First-principles data

Q: What does TASK give for cubic CoPdAs (F-43m)?
A: The density of states within about 0.2 eV of the Fermi energy is 0.788 states/eV per atom and the avg. Fermi velocity v_F is 3.352 10⁵ m/s.

Q: What does BEEF-vdW give for orthorhombic Ta5Rh (Cmmm) (uniaxial [100] strain of +2%) (remark: doubtful: the average over energy may be far from the value at the Fermi level itself, and can even change the other way)?
A: The density of states within about 0.2 eV of the Fermi energy is 0.761 states/eV per atom.

Q: What does rev-vdW-DF2+SOC give for tetragonal MnFeS2 (P-4m2) (-1.5% biaxial strain in (001), no Poisson relaxation) (remark: not the ground state; doubtful)?
A: The density of states within about 0.2 eV of the Fermi energy is 0.778 states/eV per atom, the largest on-site spin moment is 2.348 μ_B and the largest magnitude of the atomic orbital moment μ_L is 0.014 μ_B.

Task: estimate the DFT (r2SCAN) result for tetragonal BaSrFe2O6 (P4/mmm) (shear strain of +2.25% between the [001] and [100] directions).
Answer: density of states within about 0.2 eV of the Fermi energy 0.154 states/eV per atom, largest on-site spin moment 3.375 μ_B, E(ε) − E(0) 2.189 meV/atom and τ_shear 2.654 GPa